DFT results

Task: estimate the r²SCAN+rVV10 result for HgInCl [I4/mmm].
Answer: mean Hg Bader volume 28.6 Å3, mean In Bader volume 24.9 Å3 and mean Cl Bader volume 28.8 Å3

Q: What does r²SCAN+rVV10 give for Bi$_{2}$Ag$_{2}$Ba [P4/nmm, No. 129]?
A: The mean Ba Bader volume is 29.1 Å3, the mean Ag Bader volume is 24.0 Å3 and the mean Bi Bader volume is 33.4 Å3.

Q: What does DFT-r2SCAN give for PuNiAcS$_{4}$ [P$\bar{1}$, No. 2]?
A: The mean Ni Bader volume is 11.7 Å3, the mean Ac Bader volume is 23.8 Å3, the mean Pu Bader volume is 19.6 Å3 and the mean S Bader volume is 25.3 Å3.

Q: What does DFT-r2SCAN give for Pd$_{3}$ScY$_{6}$ [Cmc2$_{1}$, No. 36]?
A: The mean Y Bader volume is 21.0 Å3, the mean Sc Bader volume is 26.5 Å3 and the mean Pd Bader volume is 38.4 Å3.

Task: estimate the DFT-r2SCAN result for HfKRbO$_{3}$ [C2/c, No. 15].
Answer: mean Rb Bader volume 28.1 Å3, mean K Bader volume 19.1 Å3, mean Hf Bader volume 11.7 Å3 and mean O Bader volume 18.7 Å3

Task: estimate the DFT-r2SCAN result for Zr10Al3Sb3 [P-62m].
Answer: mean Zr Bader volume 18.5 Å3, mean Al Bader volume 24.3 Å3 and mean Sb Bader volume 29.8 Å3

Task: estimate the r²SCAN+U result for CoBaO$_{2}$ [P3$_{1}$21, No. 152].
Answer: mean Ba Bader volume 24.7 Å3, mean Co Bader volume 11.9 Å3 and mean O Bader volume 15.4 Å3

Q: What does DFT-r2SCAN give for Au$_{2}$AgV [P4/mmm, No. 123]?
A: The mean V Bader volume is 10.8 Å3, the mean Ag Bader volume is 16.3 Å3 and the mean Au Bader volume is 19.9 Å3.

Task: estimate the r²SCAN+rVV10 result for BiF5 [C2/c].
Answer: mean Bi Bader volume 12.0 Å3 and mean F Bader volume 15.4 Å3

Task: estimate the DFT-r2SCAN result for GaPd$_{4}$Sc$_{3}$ [P4/mmm, No. 123].
Answer: mean Sc Bader volume 10.5 Å3, mean Pd Bader volume 22.2 Å3 and mean Ga Bader volume 15.3 Å3

Q: What does DFT-r2SCAN give for Li2SrGeSe4 [I-42m]?
A: The mean Li Bader volume is 4.0 Å3, the mean Sr Bader volume is 20.2 Å3, the mean Ge Bader volume is 14.7 Å3 and the mean Se Bader volume is 37.8 Å3.

Task: estimate the r²SCAN+rVV10 result for RhPt$_{5}$Se$_{12}$ [C2/m, No. 12].
Answer: mean Pt Bader volume 17.8 Å3, mean Rh Bader volume 15.4 Å3 and mean Se Bader volume 23.1 Å3